compound, space group, case, functional, remark, result
hydroxylated m-HfO₂(1̄11) with terminal and bridging OH coverages of 2.3 and 2.3 nm⁻², -, "O atom (in C5CrO5; bonded to C, and to Hf of the surface; one of 2 alike) of the adsorbed product of the step Cr(CO)6 → Cr(CO)5* + CO, adsorption density 0.76 nm⁻²", r²SCAN ΔSCF on r²SCAN+rVV10 geometries, "not checked against measurements; the product may have lower forms; less sure, as electrons probably drifted into a level that the hole pulls down", O 1s core-level shift (CLS) from the line of O bound to C in gas-phase Cr(CO)₆ -1.36 eV; screening contribution to the O 1s binding energy shift with respect to O bound to C in gaseous Cr(CO)₆ -1.21 eV
Zn-for-Ta substitution in amorphous Ta₄₀W₃₅Si₂₅, -, averaged over sites, PBEsol on r²SCAN geometries, not checked against measurements; a learned potential made the glass; only 1 site gave a value; sites were chosen for an easy hop of the host's atom, "E_bind to an adjacent Ta vacancy (> 0 for attraction) 0.13 eV; jump barrier into an adjacent tantalum vacancy 0.11 eV; E_a(vacancy hop) − E_a(Ta self-hop), from barrier difference minus vacancy binding -0.43 eV"
second intermediate in the aqueous cleavage of the Sn-O bond of Sn(CH3)2(OH)-OSn(OH)2CH3 (a cluster model of a tin-oxo resist) by HF, -, "3 further explicit waters, etchant at 1 mol/L, a path on which the metal first binds the new group; at this point: with the bond whole and a new group other than water on the metal", ωB97M-V/SMD//B3LYP-D4, -, WBI(Sn–O_leaving) 0.53; IAO atomic charge at the Sn centre 1.78 e; IAO atomic charge on the departing O atom -0.87 e; Sn-F Wiberg bond order (new bond) 0.37
a-SiO₂ surface with OH coverage of 4.1 nm⁻², -, "etch step (*O)3SiF + HCl(g) + NH3(g) → (*O)2SiClF + *OH + NH3(g) (HCl breaking the Si-O back bond, with NH3 as the proton's relay), Si site with initial bond lengths Si-F 1.58 Å and Si-O 1.60, 1.61, 1.63 Å, breaking the 1.63 Å bond, 1.45 nm² cell", HSE06-D3(BJ)//r²SCAN+rVV10 with a CCSD(T) cluster correction, "r2SCAN+rVV10 missed its lab check on barriers; a higher saddle may lie on the way; one patch of a glass that a learned potential made; one site of one small amorphous model; the reference surface relaxed to a lower form; the saddle covers only a later part of the step; the saddle covers only part of the step; the surface is metastable, as it has a lower form", ΔE‡_rev (adsorbed products → TS) 1.61 eV
vacant O site near the boundary between non-crystalline ZrO₂ and non-crystalline Al₂O₃, -, "0.0 Å deep in the a-Al₂O₃ layer measured from interface 1, bonded to 2 Al and 1 Zr", HSE06, one site in one model; this method missed its lab check, "isotropic hyperfine coupling constant A_iso of the 91Zr nucleus with the most spin density, charge state +1 -44.8 MHz"
bilayer of WSSe (Se-W-S from the bottom) on WSSe (S-W-Se from the bottom) sliding from AbA BcB to AbA CaC stacking, -, "P = 2 GPa along the layer normal, ABC notation starting at the bottom, uppercase for anion sites", r²SCAN+rVV10, this method missed its lab check, Frenkel–Kontorova soliton width for a shear wall 3.49 nm
3C-SiC, F-43m, "B on C's site next to B on Si's site, 3C polytype, charge +1, spin 1/2, about Cs symmetry, nucleus: C with 4 Si at 1.88 to 1.90 Å, 3.09 Å from the atom with the most spin, mean of 2 alike", r²SCAN on HSE06 geometries, probably depends on the cell's size; in a test radical the isotropic part was over 25% off the all-electron value, ¹³C Fermi contact term a 12.6 MHz; dipolar ¹³C hyperfine coupling constant T (A∥ = a_iso + 2T) 7.25 MHz
β-phase Ga₂O₃ (010) facet with a hydroxyl layer of 5.8 terminally bound and 5.8 bridge-bonded OH per nm², -, "O atom (in C9H21O3Ti; bonded to C and Ti; accepting an H bond from O; one of 3 alike) of the adsorbed product of the step O-H* + Ti(OiPr)4 → O-Ti(OiPr)3* + iPrOH, adsorption density 0.73 nm⁻²", HSE06 ΔSCF on r²SCAN+rVV10 geometries, "its lab check passed, but had no case like this; the product may have lower forms", "O 1s binding energy (referenced to the vacuum level of the adsorbate-free surface, calibrated to one measured line) 536.44 eV; E_B(O 1s) − E_B(substrate O 1s) 0.68 eV"
niobium replacing one cobalt atom in the outermost layer of the (110) surface of CoSi₂ terminated by cobalt and silicon, -, -, RPBE on rescaled rev-vdW-DF2 geometries, "the same calculation in rev-vdW-DF2 missed its lab check on pure metals; reference state: metastable, as the impurity lies lower away from the site", segregation energy E_seg with respect to the same type of site at a depth of 3.8 Å (negative if this site is favoured) -1.04 eV
HfZrO₄, "P2₁, monoclinic", "Re_Zr defect, ordered alloy", HSE06, -, most positive stable charge 3 e; lowest stable net charge -5 e
a bilayer of WSiGeN4 (N-Ge-N-W-N-Si-N from the bottom) on WSi2N4 in AbBcBbA AcCbCcA stacking, -, "sites lettered from the bottom, anions in capitals, strained to a common lattice", rev-vdW-DF2, not checked against measurements, ΔE vs. AbBcBbA BaAcAaB stacking 72.71 meV per unit cell; interlayer distance between facing atomic planes 3.427 Å; potential step ΔV (upper minus lower vacuum) 534.9 mV
decomposition of *HCOOH to *HCO and *OH on (CH₃)₃CN-modified Mo(321) ((CH₃)₃CN coverage 3.0 nm⁻²), -, slab area 1.67 × 10⁻¹⁴ cm² per cell, RPBE//rev-vdW-DF2, not checked against measurements; the layer rearranges into a lower form than its reference; the layer has a lower arrangement that the search missed; the search may have missed a lower arrangement of the layer, "surface reaction energy ΔE, each adsorbate in its own cell -2.07 eV"
clean m-ZrO₂(1̄11), -, "etch step *OH + *OH → *O + H2O(g) (H2O forming from OH and a neighbouring OH; once the site has reacted with 2 HF), periodic surface cell, 1.33 nm² in area", RPBE//r²SCAN+rVV10, not checked against measurements; other bonds change too; the initial surface may have a lower form, reaction energy to separated products at the most favorable site found 0.74 eV
α-Al₂O₃, "R3̄c, rhombohedral", "C_Al-Zn_Al, charge +1, spin 1/2, about C1 symmetry, nucleus: Al with 6 O at 1.86 to 1.96 Å, 1.91 Å from the atom with the most spin", r²SCAN on HSE06 geometries, the isotropic part lacks core polarization, ²⁷Al isotropic hyperfine coupling constant -15.4 MHz; ²⁷Al anisotropic hyperfine constant b (A∥ = a + 2b) 0.80 MHz
N-on-O substitutional defect near the amorphous Al₂O₃/amorphous InGaZn₄O₇ heterointerface, -, "4-coordinated site (all Al) in amorphous Al₂O₃, 2.3 Å away from interface 1", r2SCAN, one site in one model; a metastable level in HSE06; the glass itself may hold the carrier; includes a wider rearrangement of the stack; not converged with the cell's size; its depth differs with its charge; the same calculation in HSE06 missed its lab check, "E(+2/+1) − E_V, with E_V of amorphous InGaZn₄O₇ 0.67 eV"
MoOI2 adsorbed on Mo/Si-terminated tetragonal MoSi2(110), -, -, RPBE//rev-vdW-DF2, the same calculation in rev-vdW-DF2 missed its lab check on binding energies, "G_ads (harmonic), 10 Pa, 200 °C -1.71 eV; G_ads (harmonic), 10 Pa, 300 °C -1.39 eV; G_ads (harmonic), 10 Pa, 400 °C -1.07 eV"
aqueous cleavage of the Si-Si bond of SiH(OSiH3)2-SiH3 (a cluster model of silicon's native oxide) by water (helped by NH3), -, "explicit solvation by 3 further H2O, 1 mol dm⁻³ etchant, by an associative mechanism", LC-ωPBE-D3(BJ)/SMD//B3LYP-D4, this method missed its lab check, Gibbs free energy barrier at 25 °C (largest rise from the reactants or any preceding minimum) 61.5 kJ/mol; common logarithm of the transition-state theory (TST) rate per bond per second in 1 molar etchant at 25 °C 2.0
Ti₂AlC, "P6₃/mmc, hexagonal", "V_C–P complex, P adjacent to 6 Ti, relative to the defect-free crystal and gas-phase P2, pure C as reservoir for the removed C", PBEsol on rescaled r²SCAN geometries, not checked against measurements, dissolution energy neglecting zero-point vibrations -0.18 eV; solution energy including r2SCAN zero-point energy -0.12 eV
diamond cubic Si, "Fd3̄m, cubic", "In_Si-Pt_Si, Q = 0, S = 1/2, point group ~Cs", DD-PBE0 on HSE06 geometries, -, net spin magnetization summed over all In sites 0.01 electrons; net spin magnetization summed over all Pt sites 0.17 electrons; net spin magnetization summed over all Si sites 0.81 electrons
HfSi, "Pnma, orthorhombic", Nᵢ-V_Hf, r²SCAN + defect scattering theory, "not checked against measurements; only the initial slope, as a whole at.% may add far less; spin-orbit coupling would change it", "direction-averaged residual resistivity per atomic percent in the dilute limit 125 μΩ cm per at.%; residual resistivity increase per at.% of defects along [100], dilute limit 125 μΩ cm per at.%; dρ_0,b/dc (c → 0) 112 μΩ cm per at.%; c-axis residual resistivity per atomic percent in the dilute limit 139 μΩ cm per at.%"
amorphous In-Ga-Zn oxide (In:Ga:Zn = 5:1:6), -, "Zn atom (bonded to 4 O at 1.93 to 2.02 Å), defect-free, quenched sample 7", LAK on r²SCAN geometries, such values missed their lab check; a learned potential made the glass, QCC C_Q for Zn-67 25.9 MHz
zinc-blende GaP, -, "Zn_Ga-V_P, charge +1, spin 1/2, about C3v symmetry, nucleus: Ga with 4 P at 2.36 to 2.39 Å, 3.7 Å from the atom with the most spin, mean of 3 alike", r²SCAN on HSE06 geometries, this charge is never the stable one, Voronoi spin population of the atom 0.008 electrons
chlorine adatom on aluminum (110), -, -, PBEsol, not checked against measurements, "adatom adsorption energy, E_ads = E(slab+atom) − E(slab) − E(atom) -4.035 eV"
Si2CN4, Aea2, Sb on C's site, DD-RSH-CAM, this method missed its lab check, ε(0/-1) − E_v 3.06 eV; E_c − ε(0/-1) 4.39 eV
amorphous Ga-Zn mixed oxide with a molar Ga-to-Zn ratio of 5:1, -, "O atom (neighbours Ga at 1.81 Å (which has 4 O), Ga at 1.87 Å (3 O), Ga at 2.12 Å (5 O); 3.41 Å from the defect) at an O vacancy holding one H (charge 0; as H on metal; the missing O was bonded to 2 Ga and 2 Zn; nearest metals Zn at 1.8 Å, Ga at 1.9 Å, Ga at 2.0 Å, Zn at 2.2 Å and Ga at 3.3 Å)", HSE06 on r²SCAN geometries, not checked against measurements; a learned potential made the glass; it may ionize in a larger cell; this form is never the stable one in HSE06, ¹⁷O a_iso -98.0 MHz; smallest-magnitude principal component of the oxygen-17 hyperfine interaction -89.0 MHz; intermediate-magnitude principal component of the oxygen-17 hyperfine interaction -90.0 MHz; ¹⁷O hyperfine coupling A_zz (largest-magnitude principal value) -114 MHz
amorphous In-Zn mixed oxide with a molar In-to-Zn ratio of 1:5, -, "O atom (bonded to 2 In and 1 Zn at 1.90 to 2.13 Å), defect-free, melt-quenched sample 5", r²SCAN with semicore states, such values missed their lab check; a learned potential made the glass, ¹⁷O C_Q 2.77 MHz
interstitial C near the interface of HfO2/SiO2 on Si(001) (model 2), -, "0.1 Å into the amorphous SiO2 from interface 3, the second interface of SiO2 with HfO2, bonded to 2 O + 1 Si at charge +2, bonded to 1 Hf + 1 O + 1 Si at charge -1", HISS, one site in one model; includes a wider rearrangement of the stack; not converged with the cell's size; the same calculation in HSE06 missed its lab check, effective correlation energy U_eff at charge state +1 0.00 eV; effective correlation energy U_eff at charge state 0 0.58 eV
zinc-blende InP, -, "In_P defect, total magnetic moment 0 μB for q = +4 and 1 μB for q = +3", HISS, one charge is never the lowest (negative U); such values missed their lab check, structural relaxation energy of the q = +4 state from the atomic positions of the q = +3 state 0.60 eV; Huang–Rhys factor S for relaxation in charge state +4 from the geometry of charge state +3 52; effective harmonic phonon energy of the q = +4 potential energy curve in the +4/+3 configuration coordinate diagram 11 meV; structural relaxation energy of the q = +3 state from the atomic positions of the q = +4 state 0.55 eV; Huang–Rhys factor S for relaxation in charge state +3 from the geometry of charge state +4 56; effective harmonic phonon energy of the q = +3 potential energy curve in the +4/+3 configuration coordinate diagram 9 meV
"SiH₃CH₃* → SiH₂CH₃* + H* on C-precovered, Si-terminated Mo₃Si(110) (11.1 C/nm²)", -, slab area 1.35 × 10⁻¹⁴ cm² per cell, rev-vdW-DF2, not checked against measurements; the surface itself rearranges; the layer rearranges into a lower form than its reference; an adsorbed state may be short-lived; it may split as it lands; the layer has a lower arrangement that the search missed; may include a further rebuilding of the surface, "surface reaction energy ΔE, each adsorbate in its own cell -0.67 eV"
SiH(CH₃)₃ on the (111) surface of iridium precovered with 7.8 silicon atoms per nm², -, slab area 1.03 × 10⁻¹⁴ cm² per cell, optB88-vdW//rev-vdW-DF2, the same calculation in rev-vdW-DF2 missed its lab check on clean surfaces, adsorption energy E_ads (negative = bound) -0.50 eV
bare wurtzite ZnO(10-10), -, "Zr atom (in C6H18N3Zr; bonded to 3 N, and to 2 O of the surface) of the adsorbed product of the step Zr(NMe2)4 → Zr(NMe2)3* + NMe2*, coverage 0.75 per nm²", HSE06 ΔSCF on r²SCAN+rVV10 geometries, "its lab check passed, but had no case like this; its calibration, in a metal, may not carry over; the product may have lower forms; less sure for a transition metal in a compound", "Zr 3d5/2 binding energy (referenced to the vacuum level of the adsorbate-free surface, calibrated to one measured line) 186.63 eV"
vacant O site near the boundary between non-crystalline Al₂O₃ and non-crystalline SiO₂, -, at a depth of 0.5 Å in amorphous Al₂O₃ from interface 2, HISS, one site in one model; shallow levels aren't counted; includes a wider rearrangement of the stack; a lower structure may be missing, equilibrium charge state for E_F = E_VBM of a-Al₂O₃ 2 e; q at E_F = E_CBM of amorphous Al₂O₃ 0.00 e